Sn4Ni3Th3 in I-43d
functional: r²SCAN
formation enthalpy: -0.64 eV per atom

InRhDy in P-62m
functional: GGA-PBE
formation enthalpy: -0.74 eV per atom

LuOF in R-3m
functional: r²SCAN
formation enthalpy: -4.12 eV per atom

Sr2ICl3 in R3m
functional: r2SCAN+rVV10
formation enthalpy: -2.65 eV per atom